When Cu (fcc) sigma-3 (111)[1-10] symmetric tilt grain boundary containing Mn (solute at its minimum-energy site, area per solute 0.66 nm²) is calculated with DFT-r2SCAN, the minimum Mn-Cu distance from the solute is 2.55 angstrom, the Bader charge of solute Mn is 0.70 e, the Hirshfeld-partitioned magnetic moment of solute Mn is 3.86 μB and the V_Voronoi of the Mn solute is 11.8 Å³.
We ran B2GP-PLYP-D3(BJ)//ωB97X-D3(BJ) on the gas-phase dissociation COS → CS + O (remark: not checked against measurements) and found that its ΔE_diss(0 K) is 6.99 eV.
We ran HSE06 (relaxed in HSE06) on H_O (one H on an O site) in amorphous In2O3 (avg. over sites) (remark: a learned potential made the glass; not checked against measurements; only 7 of 21 sites gave a value; leaves out levels buried in the valence band, so may be too shallow; some of its traps are shallow in r2SCAN, and may ionise in a larger cell) and found that its occupied KS defect level relative to the CBM, charge state -1 is -0.55 eV.
We ran r2SCAN-D4//ωB97X-D3(BJ) on the homogeneous gas-phase protolytic reaction between TiBr4 and N2H4 producing Ti(NH2NH)Br3 and HBr (remark: the same calculation in ωB97M-V missed its lab check on transition metals' reaction enthalpies) and found that its ΔH_rxn at 298 K is 2.2 kJ mol⁻¹.
When an O atom (bonded to 2 In and 1 Ga; 2.79 Å from the defect) at an O vacancy holding one H (charge -1; as H on metal; the missing O was bonded to 4 In; nearest metals In at 2.0 Å, In at 2.1 Å, In at 2.2 Å, In at 2.8 Å and Ga at 3.3 Å) in non-crystalline In-Ga oxide of metal composition In:Ga = 1:2 is calculated with LAK on r2SCAN geometries (remark: such values missed their lab check; a learned potential made the glass; metals trap two of the electrons, and in HSE06 such forms are almost never as stable as charge +1), the ¹⁷O quadrupole coupling constant (C_Q) is 4.21 MHz.
When Al_i in Al3Zr (I4/mmm, No. 139) (ZrAl3 prototype, tI16) is calculated with r2SCAN + defect scattering theory (remark: not checked against measurements; may not be converged with the cell's size; a host atom left its site as it relaxed; another form has nearly the same energy), the Tr(Δρ0)/(3c) (c → 0) is 11.0 μΩ cm per at.%, the Δρ0,a/c in the dilute limit is 6.19 μΩ cm per at.% and the out-of-plane (c-axis) residual resistivity per at.%, dilute limit is 20.6 μΩ cm per at.%.
We ran scalar-relativistic r2SCAN on an isolated pair of neutral S and Re atoms (lowest electronic state found, spin-unrestricted) and found that its difference between the numbers of majority- and minority-spin electrons at 2 Å is 5.
We ran HSE06 ΔSCF on r2SCAN+rVV10 geometries on a surface N atom (bonded to 3 Al, and to C of the adsorbate; level with the adsorbate-free surface's top heavy atom) beside intact adsorbed HCOOH on bare AlN(10-10) surface (θ = 1.08 nm⁻²) (remark: its lab check passed, but had no case like this; at best metastable, as a reacted form is lower) and found that its N 1s core-electron binding energy (CEBE) from the adsorbate-free substrate's vacuum level on a scale anchored to one measured line is 401.65 eV and its N 1s BE shift from the substrate signal is 0.53 eV.
We ran rev-vdW-DF2 on Co(iPr-dad) adsorbed on Al/Co-terminated CoAl(110) (iPr-dad: 1,4-diisopropyl-1,4-diazabutadiene) and found that its longest carbon-nitrogen bond length in the adsorbate is 1.50 angstrom and its C–H bond length in the adsorbate is 1.20 angstrom.
We ran RPBE//r2SCAN+rVV10 on the removal of one surface atom as SiCl2(g) on dimer-reconstructed Si(100)-(2×1) surface, each dimer atom capped by one H, after uptake of 2.5 HCl nm⁻² (1.18 nm^2 surface supercell) (remark: not checked against measurements; a rebuilt layer, which a real surface needn't reach; an upper bound) and found that its lowest-energy removal cost among the sites examined, any ligands taken off the surface is 1.24 eV.
We ran one-shot HSE06 on r2SCAN+rVV10 orbitals and geometries on a free-standing Hf0.5Zr0.5O2 slab (parent phase: polar orthorhombic Pca21, orientation: (100), cation layers: 6) (c as the polar axis, Hf and Zr alternating plane by plane, 2 O removed from each face of the 26 Å² slab cell with 2 F added for each one) (remark: not checked against measurements; the k-mesh can miss a band edge) and found that its Eea relative to the bulk conduction-band edge (positively polarised face) is 4.40 eV and its EA (bulk band edge, negative polar face) is 4.51 eV.
We ran r2SCAN+rVV10 on (0001)-oriented wurtzite Al0.67Sc0.33N between shorted (111)-oriented platinum electrodes (8 cation planes thick, ordered alloy with zigzag chains of the rarer cation, fcc Pt strained to fit the film, abrupt single-domain model, with 1/3 N added for each outermost cation at its top interface, polarized away from the top interface, at the interface that the polarization points away from) (remark: not checked against measurements) and found that its surface density of contacts between the film's N and the electrode's Pt is 14.5 per nm², its shortest contact distance between film N and electrode Pt atoms is 2.00 angstrom, its average N(film)–Pt(electrode) contact distance is 2.04 angstrom, its surface density of contacts between the film's Sc and the electrode's Pt is 7.2 per nm², its shortest contact distance between film Sc and electrode Pt atoms is 2.96 angstrom and its average Sc(film)–Pt(electrode) contact distance is 3.11 angstrom.
We ran RPBE ΔSCF on r2SCAN+rVV10 geometries on a surface Co atom (bonded to 7 Si, and to I of the adsorbate; 0.4 Å below the adsorbate-free surface's top heavy atom) beside intact adsorbed SiH2I2 on bare CoSi2(111), ending in a Si-Co-Si trilayer (coverage 0.91 per nm²) (remark: its lab check passed, but had no case like this; its calibration, in a metal, may not carry over; at best metastable, as a reacted form is lower) and found that its Co 2p3/2 binding energy (referenced to the Fermi level, calibrated to one measured line) is 778.26 eV.
We ran ωB97M-V/C-PCM//B3LYP-D4 on the aqueous cleavage of the Si-O bond of Si(OH)2-O in the ring Si(OH)2O(SiH2O) (a cluster model of strained SiO2) by water (helped by H3PO4) (3 additional explicit water molecules, 1 M etchant, associative mechanism) (remark: this method missed its lab check) and found that its ΔGRC relative to isolated reactants (T = 25 °C) is 22.5 kJ mol⁻¹, its ΔG‡(TS1) vs. separated reactants (Si–O formation, 25 °C) is 29.5 kJ mol⁻¹, its Gibbs free energy change for forming the intermediate adduct from the separated reactants at 25 °C is 28.9 kJ mol⁻¹ and its Gibbs free energy change from the separated reactants to the product complex at 25 °C is -86.1 kJ mol⁻¹.
We ran HSE06-D3(BJ)//r2SCAN+rVV10 on the reaction O-H* + HfCp2Me2 → O-Hf(C5H5)2Me* + CH4 (HfCp2Me2 = bis(cyclopentadienyl)dimethylhafnium) on a-Ta2O5 with an OH site density of 4.7 sites/nm² (simulation cell cross-section 1.27 nm²) (remark: not checked against measurements; one patch of a glass that a learned potential made; the slab has a lower form) and found that its reaction energy before product desorption, relative to the separated reactants is -3.37 eV, its reaction energy from the separated reactants to the separated products is -3.11 eV and its energy cost of desorbing the volatile by-product is 0.26 eV.
When gaseous CF3CHO (name: trifluoroacetaldehyde) is calculated with CCSD(T)//ωB97X-D3(BJ) (remark: not checked against measurements), the vertical detachment energy (VDE) of the anion is 0.93 eV.